- As6Te7Se87 glass: r2SCAN+rVV10 (remark: a learned potential made the glass; this method failed its lab check; its conductivities tend to be low) Allen–Feldman thermal conductivity κAF at 300 K 0.127 W/mK, 300 K thermal diffusivity 0.101 mm²/s
- In17As21Te9Se53 glass: r2SCAN+rVV10 (remark: a learned potential made the glass; this method failed its lab check; its conductivities tend to be low) Allen–Feldman thermal conductivity κAF at 300 K 0.163 W/mK, 300 K thermal diffusivity 0.118 mm²/s
- Hf0.5Lu0.39Si0.11O0.775N0.687 glass: r2SCAN+rVV10 (remark: a learned potential made the glass; this method failed its lab check; its conductivities tend to be low) Allen–Feldman thermal conductivity κAF at 300 K 0.688 W/mK, 300 K thermal diffusivity 0.296 mm²/s
- In15Ge15Te70 glass: r2SCAN+rVV10 (remark: a learned potential made the glass; this method failed its lab check; its conductivities tend to be low) Allen–Feldman thermal conductivity κAF at 300 K 0.131 W/mK, 300 K thermal diffusivity 0.113 mm²/s
- 17.6Ga2O3·35.3GeO2·23.5WO3·23.5ZnO glass: r2SCAN+rVV10 (remark: a learned potential made the glass; this method failed its lab check; its conductivities tend to be low) Allen–Feldman thermal conductivity κAF at 300 K 0.572 W/mK, 300 K thermal diffusivity 0.263 mm²/s
- amorphous Ge22S78: r2SCAN+rVV10 (remark: a learned potential made the glass; this method failed its lab check; its conductivities tend to be low) Allen–Feldman thermal conductivity κAF at 300 K 0.167 W/mK, 300 K thermal diffusivity 0.131 mm²/s
- 40TiO2·17.3Nb2O5·16Ta2O5·26.7HfO2 glass: r2SCAN+rVV10 (remark: a learned potential made the glass; this method failed its lab check; its conductivities tend to be low) Allen–Feldman thermal conductivity κAF at 300 K 0.790 W/mK, 300 K thermal diffusivity 0.341 mm²/s
- 41.7In2O3·37.9SiO2·9.8Al2O3·10.6ZnO glass: r2SCAN+rVV10 (remark: a learned potential made the glass; this method failed its lab check; its conductivities tend to be low) Allen–Feldman thermal conductivity κAF at 300 K 0.667 W/mK, 300 K thermal diffusivity 0.289 mm²/s
- Si13Se87 glass: r2SCAN+rVV10 (remark: a learned potential made the glass; this method failed its lab check; its conductivities tend to be low) Allen–Feldman thermal conductivity κAF at 300 K 0.125 W/mK, 300 K thermal diffusivity 0.100 mm²/s
- 67SiO2·13.6Al2O3·19.3BaO glass: r2SCAN+rVV10 (remark: a learned potential made the glass; this method failed its lab check; its conductivities tend to be low) Allen–Feldman thermal conductivity κAF at 300 K 0.752 W/mK, 300 K thermal diffusivity 0.418 mm²/s
- Hf0.44Zr0.35Y0.21O1.676N0.146 glass: r2SCAN+rVV10 (remark: a learned potential made the glass; this method failed its lab check; its conductivities tend to be low) Allen–Feldman thermal conductivity κAF at 300 K 0.882 W/mK, 300 K thermal diffusivity 0.356 mm²/s
- 50SiO2·25TiO2·25ZrO2 glass: r2SCAN+rVV10 (remark: a learned potential made the glass; this method failed its lab check; its conductivities tend to be low) Allen–Feldman thermal conductivity κAF at 300 K 0.797 W/mK, 300 K thermal diffusivity 0.392 mm²/s
- As33Se43S24 glass: r2SCAN+rVV10 (remark: a learned potential made the glass; this method failed its lab check; its conductivities tend to be low) Allen–Feldman thermal conductivity κAF at 300 K 0.148 W/mK, 300 K thermal diffusivity 0.108 mm²/s
- Si28C57O10H5 glass (2.458 g/cc): r2SCAN+rVV10 (remark: a learned potential made the glass; this method failed its lab check; its conductivities tend to be low) Allen–Feldman thermal conductivity κAF at 300 K 1.01 W/mK, 300 K thermal diffusivity 0.533 mm²/s
- (In2O3)0.311(ZnO)0.519(Ga2O3)0.17 glass: r2SCAN+rVV10 (remark: a learned potential made the glass; this method failed its lab check; its conductivities tend to be low) Allen–Feldman thermal conductivity κAF at 300 K 0.779 W/mK, 300 K thermal diffusivity 0.298 mm²/s
- 75.4Al2O3·24.6MgO glass: r2SCAN+rVV10 (remark: a learned potential made the glass; this method failed its lab check; its conductivities tend to be low) Allen–Feldman thermal conductivity κAF at 300 K 1.54 W/mK, 300 K thermal diffusivity 0.614 mm²/s
- As25Sb14Se61 glass: r2SCAN+rVV10 (remark: a learned potential made the glass; this method failed its lab check; its conductivities tend to be low) Allen–Feldman thermal conductivity κAF at 300 K 0.150 W/mK, 300 K thermal diffusivity 0.113 mm²/s
- Si0.95Al0.05O0.79N0.79 glass: r2SCAN+rVV10 (remark: a learned potential made the glass; this method failed its lab check; its conductivities tend to be low) Allen–Feldman thermal conductivity κAF at 300 K 1.17 W/mK, 300 K thermal diffusivity 0.591 mm²/s
- As5Te49Se46 glass: r2SCAN+rVV10 (remark: a learned potential made the glass; this method failed its lab check; its conductivities tend to be low) Allen–Feldman thermal conductivity κAF at 300 K 0.138 W/mK, 300 K thermal diffusivity 0.114 mm²/s
- 52SnO2·32.4ZnO·11Ga2O3·4.6In2O3 glass: r2SCAN+rVV10 (remark: a learned potential made the glass; this method failed its lab check; its conductivities tend to be low) Allen–Feldman thermal conductivity κAF at 300 K 0.802 W/mK, 300 K thermal diffusivity 0.314 mm²/s
- 63.9Al2O3·36.1ZrO2 glass: r2SCAN+rVV10 (remark: a learned potential made the glass; this method failed its lab check; its conductivities tend to be low) Allen–Feldman thermal conductivity κAF at 300 K 1.28 W/mK, 300 K thermal diffusivity 0.515 mm²/s
- amorphous Sn65Si25In10 oxide: r2SCAN+rVV10 (remark: a learned potential made the glass; this method failed its lab check; its conductivities tend to be low) Allen–Feldman thermal conductivity κAF at 300 K 0.692 W/mK, 300 K thermal diffusivity 0.300 mm²/s
- Ge5Sb48Se47 glass: r2SCAN+rVV10 (remark: a learned potential made the glass; this method failed its lab check; its conductivities tend to be low) Allen–Feldman thermal conductivity κAF at 300 K 0.166 W/mK, 300 K thermal diffusivity 0.127 mm²/s
- 43La2O3·37Ga2O3·20Nb2O5 glass: r2SCAN+rVV10 (remark: a learned potential made the glass; this method failed its lab check; its conductivities tend to be low) Allen–Feldman thermal conductivity κAF at 300 K 0.709 W/mK, 300 K thermal diffusivity 0.317 mm²/s